Computed values

| crystal | space group | functional | BR (300 K, PBEsol) [GPa] |
|---|---|---|---|
| hexagonal Bi3PdZr5 | P63/mcm | PBEsol, Reuss's bound at 300 K | 110.7 |
| trigonal Y3ZrC2H4 | P-3m1 | PBEsol, Reuss's bound at 300 K | 107 |
| Hf2ZrSnN | Cmcm | PBEsol, Reuss's bound at 300 K | 146 |
| TaRe | Pm-3m | PBEsol, Reuss's bound at 300 K | 296 |
| tetragonal HPd6Sc2 | P4/mmm | PBEsol, Reuss's bound at 300 K | 161 |
| orthorhombic IrTh | Pnma | PBEsol, Reuss's bound at 300 K | 134 |
| GaGe2Sb | R3m | PBEsol, Reuss's bound at 300 K | 55.3 |
| hexagonal Mo2NSi3Ti3 | P63/mcm | PBEsol, Reuss's bound at 300 K | 204.3 |